First-principles data

Crystal; Symmetry; System; Functional; Remark; Result; expt.
CuSnPTe; R3m; same cell size and shape as CuSnAsTe; DFT-PBEsol; -; "DOS near EF (about ±0.2 eV) 0.271 states/eV per atom; Fermi velocity averaged over the Fermi surface 4.207 10⁵ m/s"; -
cubic perovskite SrFeO3; Pm-3m; +4.5% uniaxial strain along [001]; r2SCAN+rVV10; -; "DOS near EF (about ±0.2 eV) 0.161 states/eV per atom; spin polarization around the Fermi energy 21.67 %; largest local spin magnetic moment μ_spin 3.380 μ_B; E_strained − E_unstrained 12.66 meV atom⁻¹; longitudinal stress in uniaxial tension (+) or compression (−) 8.194 GPa"; unstrained SrFeO3 (perovskite, Pm-3m): ordered moment = 2.7 μB (for Fe, 77 K, helical spin structure)
elemental ruthenium; -; under uniaxial strain of +2% in the [1-100] direction, other dimensions fixed; MS2; -; "DOS near EF (about ±0.2 eV) 0.809 states/eV per atom; Fermi velocity averaged over the Fermi surface 6.395 10⁵ m/s"; -
ordered PbSi0.25Ge0.75; P3m1; ε_biax = -0.75% in the (10-10) plane; DFT-HSE06; -; "DOS near EF (about ±0.2 eV) 0.055 states/eV per atom; E_strained − E_unstrained 1.029 meV atom⁻¹; average in-plane stress (tensile positive) -0.728 GPa"; -
Ta3Si; Pm-3m; -; HSEsol; -; "DOS near EF (about ±0.2 eV) 0.655 states/eV per atom; Fermi velocity averaged over the Fermi surface 4.117 10⁵ m/s"; -
VH; Cccm; -; DFT-PBEsol; -; "DOS near EF (about ±0.2 eV) 0.335 states/eV per atom; Fermi velocity averaged over the Fermi surface 4.229 10⁵ m/s; unscreened plasma energy averaged over polarisation directions 4.952 eV; direction-averaged resistivity scaling figure of merit (ρ0λ) 10.26 10⁻¹⁶ Ω m²"; -
Al4NAs3; Amm2; -; optB86b-vdW; doubtful: the average over energy may be far from the value at the Fermi level itself, and can even change the other way; DOS near EF (about ±0.2 eV) 0.111 states/eV per atom; -
barium diazenide; C2/c; same cell size and shape as RaN2; r2SCAN+SOC; -; DOS near EF (about ±0.2 eV) 0.511 states/eV per atom; -
Hf4PtRh; P4/mmm; -; SOGGA; -; DOS near EF (about ±0.2 eV) 0.670 states/eV per atom; -
TaTiRu4Rh2; P4/mmm; -; HSE12s; -; DOS near EF (about ±0.2 eV) 0.882 states/eV per atom; -
CuNiSn4; P4/mmm; -; DFT (LDA); -; DOS near EF (about ±0.2 eV) 0.366 states/eV per atom; -
W2V2CN3; Pm; same cell size and shape as Nb2V2CN3; DFT-r2SCAN; -; DOS near EF (about ±0.2 eV) 0.449 states/eV per atom; -
PtPd2Ga; P4/mmm; -; rev-vdW-DF2; -; "DOS near EF (about ±0.2 eV) 0.895 states/eV per atom; Fermi velocity averaged over the Fermi surface 3.233 10⁵ m/s"; -
Zr2RuZn; P4/mmm; -; DFT (LDA); -; DOS near EF (about ±0.2 eV) 0.488 states/eV per atom; -
W3Mo; Pmm2; -; GAM; doubtful; DOS near EF (about ±0.2 eV) 0.339 states/eV per atom; -
BaYAu2; P4/mmm; -; HSE12s+SOC; doubtful; DOS near EF (about ±0.2 eV) 0.678 states/eV per atom; -
NaZnBi; P63mc; -; DFT-PBEsol; -; "DOS near EF (about ±0.2 eV) 0.047 states/eV per atom; isotropic shear modulus μ (Hill approximation) 23.47 GPa; VRH-averaged elastic modulus E 58.59 GPa; elastic tensor component C11 73.15 GPa; elastic tensor component C12 30.13 GPa; elastic tensor component C13 22.02 GPa"; -
Sr2Au3Ge; R-3m; -; WC; -; DOS near EF (about ±0.2 eV) 0.411 states/eV per atom; -
Zn5AuCu2; I4/mmm; -; rev-vdW-DF2; -; DOS near EF (about ±0.2 eV) 0.237 states/eV per atom; -
TiAl2; Cmmm; -3% biaxial strain in the (100) plane; DFT-HSE06; -; "DOS near EF (about ±0.2 eV) 0.288 states/eV per atom; E_strained − E_unstrained 23.19 meV atom⁻¹; average in-plane stress (tensile positive) -8.420 GPa"; -
LuAuSi; P63mc; -; HISS+SOC; -; DOS near EF (about ±0.2 eV) 0.179 states/eV per atom; -
Ge3Si2C; I-4m2; ε_biax = +1% in the (001) plane; DFT-r2SCAN; -; "DOS near EF (about ±0.2 eV) 0.023 states/eV per atom; E_strained − E_unstrained 2.048 meV atom⁻¹; average in-plane stress (tensile positive) 1.869 GPa"; -
BaSrMg; Imma; -; DFT-PBEsol; -; "DOS near EF (about ±0.2 eV) 1.396 states/eV per atom; isotropic shear modulus μ (Hill approximation) 6.50 GPa; VRH-averaged elastic modulus E 16.83 GPa; unscreened plasma energy averaged over polarisation directions 2.358 eV; direction-averaged resistivity scaling figure of merit (ρ0λ) 26.43 10⁻¹⁶ Ω m²; Poisson's ratio (Voigt–Reuss–Hill average) 0.295"; -
Al5As2Sb3; R-3m; -1% biaxial strain in the (11-20) plane; DFT-HSE06; -; "DOS near EF (about ±0.2 eV) 0.342 states/eV per atom; E_strained − E_unstrained 1.431 meV atom⁻¹; average in-plane stress (tensile positive) -1.141 GPa"; -